{"formula": "zinc blende Si0.5Ge0.5", "sg": "F-43m, #216", "case": "B–F complex (B_{Ge}–F_{i}), an ordered alloy, charge -1, spin 1/2, about Cs symmetry, nucleus: Si with 4 Ge at 2.36 to 2.41 Å, 2.36 Å from the atom with the most spin, mean of 2 alike", "xc": "PBEsol on HSE06 geometries", "remark": "this charge is never the stable one; probably depends on the cell's size", "atomic spin population (Voronoi partitioning) [electrons]": 0.041}
{"formula": "monoclinic HfO2", "sg": "P2_1/c, #14", "case": "F–Sc complex (F_{O}–Sc_{Hf}), charge -1, spin 1/2, on the O site with 3 Hf at a mean 2.08 Å, about C1 symmetry, nucleus: Hf with 7 O at 2.04 to 2.24 Å, 3.54 Å from the atom with the most spin", "xc": "r2SCAN on HSE06 geometries", "atomic spin population (Voronoi partitioning) [electrons]": 0.012}
{"formula": "cubic Y2O3", "sg": "Ia-3", "case": "Cl on O's site, charge 0, spin 1/2, about C1 symmetry, nucleus: Y with 6 O at 2.24 to 2.38 Å, 3.65 Å from the atom with the most spin", "xc": "PBEsol on HSE06 geometries", "atomic spin population (Voronoi partitioning) [electrons]": 0.106}
{"formula": "GaAs", "case": "O–Sn complex (O_{As}–Sn_{Ga}), charge +1, spin 1/2, about C3v symmetry, nucleus: Ga with 1 O at 2.03 Å and 3 As at 2.44 to 2.51 Å, 3.82 Å from the atom with the most spin, mean of 3 alike", "xc": "r2SCAN on HSE06 geometries", "remark": "this charge is never the stable one", "atomic spin population (Voronoi partitioning) [electrons]": 0.009}
{"formula": "hexagonal La2O3", "sg": "P-3m1", "case": "Zn on La's site, charge 0, spin 1/2, about Cs symmetry, nucleus: La with 7 O at 2.31 to 2.70 Å, 2.7 Å from the atom with the most spin", "xc": "DD-PBE0 on HSE06 geometries", "remark": "a lower, rearranged state exists", "atomic spin population (Voronoi partitioning) [electrons]": 0.011}
{"formula": "HfSiO4", "sg": "I41/amd", "case": "F on O's site next to N on O's site, charge -1, spin 1/2, about Cs symmetry, nucleus: Si with 4 O at 1.64 to 1.68 Å and 1 Si at 2.64 Å, 2.64 Å from the atom with the most spin", "xc": "DD-PBE0 on HSE06 geometries", "remark": "this charge is never the stable one", "atomic spin population (Voronoi partitioning) [electrons]": 0.139}
{"formula": "3C-SiC", "sg": "F-43m, #216", "case": "Be replacing Si (Be_{Si}), 3C polytype, charge 0, spin 1, about C2v symmetry, nucleus: Si with 4 C at 1.87 to 1.90 Å, 1.87 Å from the atom with the most spin, mean of 2 alike", "xc": "PBEsol on HSE06 geometries", "atomic spin population (Voronoi partitioning) [electrons]": 0.012}
{"formula": "GaP", "case": "Sn replacing P (Sn_{P}), charge 0, spin 1/2, about C1 symmetry, nucleus: Ga with 3 P at 2.33 to 2.34 Å and 1 Sn at 2.66 Å, 2.66 Å from the atom with the most spin", "xc": "HSE", "atomic spin population (Voronoi partitioning) [electrons]": 0.197, "Ns↑ − Ns↓ in the atom's PAW sphere [electrons]": 0.010, "p-projected spin magnetization within the atom's PAW sphere [electrons]": 0.144, "d-orbital spin population in the atom's PAW sphere [electrons]": 0.018}
{"formula": "cubic diamond (C)", "case": "substitutional Cr atom (Cr_{C}), charge 0, spin 1, about Td symmetry, nucleus: C with 4 C at 1.52 to 1.55 Å, 3.92 Å from the atom with the most spin, mean of 12 alike", "xc": "r2SCAN on HSE06 geometries", "atomic spin population (Voronoi partitioning) [electrons]": -0.001}
{"formula": "HfZrO4", "sg": "Pc", "case": "Ag on Hf's site, polar orthorhombic phase, Hf and Zr in alternate (001) planes, charge 0, spin 1/2, about C1 symmetry, nucleus: Ag with 5 O at 1.99 to 2.53 Å, part of the defect, 2.53 Å from the atom with the most spin", "xc": "DD-PBE0 on HSE06 geometries", "atomic spin population (Voronoi partitioning) [electrons]": 0.045}
{"formula": "monoclinic ZrO2", "case": "Sr replacing Zr (Sr_{Zr}), charge -1, spin 1/2, about C1 symmetry, nucleus: Sr with 7 O at 2.29 to 2.49 Å, part of the defect, 2.38 Å from the atom with the most spin", "xc": "r2SCAN on HSE06 geometries", "remark": "this charge is never the stable one", "atomic spin population (Voronoi partitioning) [electrons]": 0.017}
{"formula": "InP", "case": "As replacing In (As_{In}), charge +1, spin 1/2, about Td symmetry, nucleus: P with 1 As at 2.47 Å and 3 In at 2.60 Å, with the most spin, mean of 4 alike", "xc": "DD-PBE0 on HSE06 geometries", "atomic spin population (Voronoi partitioning) [electrons]": 0.166}
{"formula": "Si", "case": "substitutional Cl atom (Cl_{Si}), charge 0, spin 1/2, about C1 symmetry, nucleus: Si with 3 Si at 2.31 Å, 4.35 Å from the atom with the most spin", "xc": "PBEsol on HSE06 geometries", "remark": "may be spin-contaminated", "atomic spin population (Voronoi partitioning) [electrons]": -0.018}
{"formula": "AlN", "case": "Ga–Ti complex (Ga_{Al}–Ti_{Al}), charge 0, spin 1/2, about C1 symmetry, nucleus: Al with 4 N at 1.88 to 1.90 Å, 3.0 Å from the atom with the most spin", "xc": "PBEsol on HSE06 geometries", "atomic spin population (Voronoi partitioning) [electrons]": 0.007}
{"formula": "anatase (TiO2)", "case": "Al–Y complex (Al_{Ti}–Y_{Ti}), charge -1, spin 1/2, about Cs symmetry, nucleus: Y with 6 O at 2.12 to 2.34 Å, part of the defect, 2.34 Å from the atom with the most spin", "xc": "PBEsol on HSE06 geometries", "remark": "this charge is never the stable one", "atomic spin population (Voronoi partitioning) [electrons]": -0.001}
{"formula": "bixbyite In2O3", "sg": "Ia-3", "case": "Ga on In's site next to Mo on In's site, charge +2, spin 1/2, on the In site with 6 O at a mean 2.19 Å and the In site with 6 O at a mean 2.19 Å, about C1 symmetry, nucleus: Mo with 6 O at 1.82 to 2.21 Å, part of the defect and with the most spin", "xc": "DD-PBE0 on HSE06 geometries", "atomic spin population (Voronoi partitioning) [electrons]": 0.817}
{"formula": "GaN", "case": "Al–Ca complex (Al_{Ga}–Ca_{Ga}), charge +1, spin 1, about C1 symmetry, nucleus: Ca with 4 N at 2.19 to 2.27 Å, part of the defect, 2.27 Å from the atom with the most spin", "xc": "PBEsol on HSE06 geometries", "atomic spin population (Voronoi partitioning) [electrons]": 0.055}
{"formula": "alpha-quartz SiO2", "case": "Ga–Mg complex (Ga_{Si}–Mg_{Si}), charge 0, spin 1/2, about C1 symmetry, nucleus: Si with 4 O at 1.56 to 1.64 Å, 3.96 Å from the atom with the most spin", "xc": "HSE", "atomic spin population (Voronoi partitioning) [electrons]": 0.000}
{"formula": "diamond-cubic Ge", "sg": "Fd-3m", "case": "Mg on Ge's site, at the measured lattice, charge -1, spin 1/2, about Cs symmetry, nucleus: Ge with 4 Ge at 2.45 Å, 3.89 Å from the atom with the most spin", "xc": "DD-PBE0 on HSE06 geometries", "remark": "not fully relaxed; probably depends on the cell's size; sensitive to the k-mesh", "atomic spin population (Voronoi partitioning) [electrons]": 0.024}
{"formula": "monoclinic Ga2O3", "case": "Rh replacing Ga (Rh_{Ga}), charge +1, spin 1/2, on the Ga site with 6 O at a mean 2.00 Å, about Cs symmetry, nucleus: Ga with 4 O at 1.82 to 1.88 Å, 3.36 Å from the atom with the most spin, mean of 2 alike", "xc": "r2SCAN on HSE06 geometries", "atomic spin population (Voronoi partitioning) [electrons]": -0.001}
{"formula": "tetragonal SrTiO3", "sg": "I4/mcm", "case": "Pt on Ti's site, charge -1, spin 1/2, about C1 symmetry, nucleus: Pt with 6 O at 2.00 to 2.17 Å, part of the defect and with the most spin", "xc": "r2SCAN on HSE06 geometries", "remark": "some of the distortion may be the host's own", "atomic spin population (Voronoi partitioning) [electrons]": 0.561}
{"formula": "alpha-Al2O3", "sg": "R-3c", "case": "interstitial Ni, charge -1, spin 1/2, about C1 symmetry, nucleus: Ni with 3 O at 1.97 to 2.22 Å and 4 Al at 2.18 to 2.28 Å, part of the defect and with the most spin", "xc": "r2SCAN on HSE06 geometries", "remark": "this charge is never the stable one", "atomic spin population (Voronoi partitioning) [electrons]": 0.200}